{"compound": "HfPdIn2", "space_group": "P4/mmm", "system": "neutral Hf interstitial, 32-atom cell, from the pure elements", "method": "r2SCAN", "defect formation energy [eV]": 4.30}